{"compound": "CeGeO4", "space_group": "I41/amd", "method": "HSE", "computed bandgap [eV]": 3.33}
{"compound": "Ge5Se6", "space_group": "R-3m", "method": "r²SCAN+D4", "density ρ [g/cm^3]": 5.60, "E_compound − E_competing phases [meV/atom]": 65, "density of states at the Fermi level [per eV per atom]": 0.34}
{"compound": "Pd3Ag4", "space_group": "Immm", "method": "r²SCAN", "magnetic moment [μB per atom]": 0.00}
{"compound": "wurtzite lanthanum mononitride(11-20) surface", "method": "r²SCAN+rVV10", "surface energy per unit area [J m⁻²]": 0.98}
{"compound": "Ir3Ge5", "space_group": "P21/c", "method": "r²SCAN", "computed bandgap [eV]": 0.54}
{"compound": "InAsTe3(100) surface", "space_group": "P21/m", "method": "r²SCAN", "work function φ [eV]": 4.72}
{"compound": "ZnGa5O8", "space_group": "F-43m", "system": "(111) surface", "method": "r²SCAN", "surface energy per unit area [J m⁻²]": 0.20}
{"compound": "AgCdAlTe3", "space_group": "C222", "method": "r²SCANh", "high-frequency dielectric constant": 7.09, "lowest zone-center optical phonon frequency [cm^-1]": 32, "max. Gamma-point phonon frequency (incl. LO/TO splitting) [cm^-1]": 334}